First-principles data

formula & symmetry & case & method & result \\
\hline
Cs4H4TeSSe2 & Cm & - & PBEsol & mean atomic volume 33 Å3/atom \\
In3Te (indium telluride) & R-3m & - & PBEsol & density of electronic states g(E) within roughly 0.2 eV on either side of the Fermi level 0.394 states/eV per atom; average Fermi velocity 9.805 10⁵ m/s; direction-averaged Drude plasma frequency 6.383 eV; c-axis Drude plasma frequency 6.658 eV; product of resistivity and electron mean free path, averaged over directions 13.10 10⁻¹⁶ Ω m²; ρ0λ within the basal plane 13.65 10⁻¹⁶ Ω m² \\
Ru-Al compound Ru2Al3 & I4/mmm & uniaxial strain ∥ [100]: +2% & HSE06 & density of electronic states g(E) within roughly 0.2 eV on either side of the Fermi level 0.184 states/eV per atom; energy difference ΔE with respect to the unstrained lattice 4.951 meV atom⁻¹; tension-positive uniaxial stress 5.845 GPa \\
YAu2Si2 & I4/mmm & on the lattice of YFe2Si2 & LAK & density of electronic states g(E) within roughly 0.2 eV on either side of the Fermi level 0.195 states/eV per atom \\